Within MS-B86bl, Hf₂Mn₃Ir [No. 166] (moments aligned ↑↑↓) is found to have a density of states within about 0.2 eV of the Fermi level of 0.790 states/eV per atom, a spin polarisation near the Fermi level of 0.93 % and a largest spin moment on one atom of 2.234 μB.
Within mBEEF, NiAgCuAl [No. 47] ((001) biaxial strain, ε = +2%) is found to have a density of states within about 0.2 eV of the Fermi level of 0.399 states/eV per atom, a mean Fermi velocity of 6.215 10⁵ m/s and a mean in-plane stress, positive in tension of 3.354 GPa.
Within PBEsol, Mg₄Sn₃ [No. 71] (strained +1.8% in shear between [100] and [010]) is found to have a density of states within about 0.2 eV of the Fermi level of 0.403 states/eV per atom, an energy relative to the unstrained cell of 0.321 meV/atom and a shear stress of 0.247 GPa.
beta-NiZn [No. 221] was studied in r²SCAN, where its density of states within about 0.2 eV of the Fermi level equals 0.571 states/eV per atom and its mean Fermi velocity equals 4.737 10⁵ m/s.
Sn2Te3 [R-3m] (+2.4% biaxial strain in the (0001) plane) was studied in LDA, where its density of states within about 0.2 eV of the Fermi level equals 0.519 states/eV per atom and its mean in-plane stress, positive in tension equals 0.707 GPa.
Within LDA, USn [No. 166] (uniaxially strained by +2.4% along [0001]) is found to have a density of states within about 0.2 eV of the Fermi level of 2.442 states/eV per atom, a mean Fermi velocity of 2.352 10⁵ m/s, a spin polarisation near the Fermi level of 36.89 %, a largest spin moment on one atom of 1.614 μB and a uniaxial stress, positive in tension of 4.349 GPa.
Ca₂Au₄GaGe₃ [No. 115] (uniaxially strained by +1% along [001]) was studied in r²SCAN, where its density of states within about 0.2 eV of the Fermi level equals 0.387 states/eV per atom.
Ag₂Cu₂Al [No. 44] (uniaxially strained by -3% along [100]) was studied in PBEsol, where its density of states within about 0.2 eV of the Fermi level equals 0.269 states/eV per atom and its uniaxial stress, positive in tension equals -1.344 GPa.
Ca2CoPt3 [R-3m] was studied in HSE06 (remark: not the ground state), where its density of states within about 0.2 eV of the Fermi level equals 0.373 states/eV per atom, its spin polarisation near the Fermi level equals 7.73 % and its largest spin moment on one atom equals 2.022 μB.
Cu3Pb [Pmmn] was studied in MS-PBEl, where its density of states within about 0.2 eV of the Fermi level equals 0.290 states/eV per atom.
WIr₅ [No. 38] ((100) biaxial strain, ε = +2.4%) was studied in OFR2, where its density of states within about 0.2 eV of the Fermi level equals 0.822 states/eV per atom.
Au₂CuIn [No. 123] was studied in PBEsol+SOC, where its density of states within about 0.2 eV of the Fermi level equals 0.296 states/eV per atom.
Within LDA, Hf₃IrCu₂Al₃ [No. 189] (pressurized to 12 GPa) is found to have a density of states within about 0.2 eV of the Fermi level of 0.672 states/eV per atom.
Within PBEsol, NbMnGaC [No. 187] is found to have a density of states within about 0.2 eV of the Fermi level of 0.649 states/eV per atom, a spin polarisation near the Fermi level of 1.41 %, a largest spin moment on one atom of 1.044 μB, a magnetocrystalline anisotropy (positive for an easy axis) of -0.030 meV/atom, a magnetocrystalline anisotropy per volume (positive for an easy axis) of -0.393 MJ/m³ and an orbital moment of the most magnetic element of 0.010 μB.
Cd₅S₂Te₃ [No. 166] was studied in r²SCAN, where its density of states within about 0.2 eV of the Fermi level equals 0.209 states/eV per atom.
Within r²SCAN, Fe₆TlSn [No. 123] (collinear AFM, moments changing sign from one (100) plane to the next) is found to have a density of states within about 0.2 eV of the Fermi level of 0.667 states/eV per atom and a largest spin moment on one atom of 2.996 μB.